First-principles data

Crystal; Symmetry; Functional; Result
Tl₃HgSe₂; No. 12; r2SCAN+rVV10; "nearest neighbours (Hg–Se) 2.92 Å; nearest neighbours (Tl–Se) 2.95 Å"
Li2PaMoO6; P-1; DFT (r2SCAN); volume 11.7 Å³/atom
YCo2P2; I4/mmm; DFT (r2SCAN); volume 13.7 Å³/atom
Rb₃Pu₂ZrSe₆; No. 12; r2SCAN+rVV10; "plasma frequency 0.58 eV; rms Fermi velocity 0.97 ×10⁵ m/s; resistivity times mean free path 166 ×10⁻¹⁶ Ω m²; lowest plasma frequency 0.32 eV; highest plasma frequency 0.71 eV; resistivity times mean free path along best axis 102 ×10⁻¹⁶ Ω m²"
K₂TiTeSe₂; No. 63; r2SCAN+rVV10; "electrons per atom (filled shells, Te 5p) 4.8; band centre from the valence band top (filled shells, Te 5p) -1.45 eV; electrons per atom (filled shells, Se 4p) 4.8; band centre from the valence band top (filled shells, Se 4p) -2.44 eV"
K2NbO2F3; Pnma; DFT (r2SCAN); calculated band gap 3.67 eV
NiPSe4; C2/m; r2SCAN+rVV10; elastic constant (C46) -16.4 GPa
MnFe₂CoP₂; No. 26; DFT (r2SCAN); "mean Bader basin volume (Mn) 9.7 Å³; mean Bader basin volume (Fe) 10.0 Å³; mean Bader basin volume (Co) 10.0 Å³; mean Bader basin volume (P) 13.7 Å³"
MoPd₄; No. 87; DFT (r2SCAN); "shear modulus 83.4 GPa; Young's modulus 222 GPa; Poisson ratio 0.33; density 11.7 g/cm³; hydrostatic bulk modulus 219 GPa; universal anisotropy index 0.85"
CaMn₄O₈; No. 12; r2SCAN+U; "mean Bader basin volume (Ca) 13.5 Å³; mean Bader basin volume (Mn) 7.6 Å³; mean Bader basin volume (O) 14.7 Å³"
Rb₂NbSCl₅; No. 107; r2SCAN + SOC; "valence spin splitting 0.00 meV; conduction spin splitting 0.00 meV"
CuAu₅; No. 12; DFT (r2SCAN); "states at the Fermi level per eV per atom of its element (Cu 3d) 0.091; states at the Fermi level per eV per atom of its element (Au 5d) 0.085"
Ba₃In₂Sb₄; No. 58; r2SCAN+rVV10; "elastic constant (C11) 36.4 GPa; elastic constant (C12) 20.1 GPa; elastic constant (C13) 22.0 GPa; elastic constant (C22) 64.6 GPa; elastic constant (C23) 29.6 GPa; elastic constant (C33) 65.7 GPa"
AgFeGe₂O₆; No. 15; r2SCAN+U; volume 12.1 Å³/atom
RbCaYCl₆; No. 163; r2SCAN+rVV10; formation energy -2.66 eV/atom
AgAuTeS₃; No. 11; DFT (r2SCAN); "interband ε2 (3 eV) 12; interband ε2 (5 eV) 6.2"
Cu₂MnCl₆; No. 14; r2SCAN+U; "energy above hull 71 meV/atom; density 3.40 g/cm³"
ZnTiTeO₆; No. 163; DFT (r2SCAN); "field gradient Vzz (Zn) 0.27 ×10²¹ V/m²; field gradient's asymmetry (Zn) 0.00; quadrupole coupling size (Zn) 0.783 MHz; highest NQR line (Zn) 0.235 MHz; field gradient Vzz (Ti) 2.91 ×10²¹ V/m²; field gradient's asymmetry (Ti) 0.00"
AgCu2NbSe4; P-42m; r2SCAN+rVV10 shifted to the HSE06 gap; "refractive index at 589 nm (across c) 2.99; refractive index at 589 nm (along c) 2.81"
CuCrV4O12; C2; r2SCAN+U; magnetic moment 0.17 μB/atom
HfCo4Zn8; I4/mmm; DFT (r2SCAN); "sizes of spin moments (with spin-orbit coupling, Co) 1.53 μB; net spin moment (with spin-orbit coupling) 5.83 μB per formula unit"
YbHgO₂; No. 166; DFT (r2SCAN); formation energy -2.08 eV/atom
Sc₄Ga₅Si₂; No. 10; DFT (r2SCAN); formation energy -0.60 eV/atom
MgNiSnO₄; No. 74; r2SCAN+U; "electrons per atom (filled shells, Ni 3d) 8.2; band centre from the valence band top (filled shells, Ni 3d) -2.65 eV; electrons per atom (filled shells, Sn 5s) 0.6; band centre from the valence band top (filled shells, Sn 5s) -7.12 eV; electrons per atom (filled shells, Sn 5p) 0.9; band centre from the valence band top (filled shells, Sn 5p) -4.83 eV"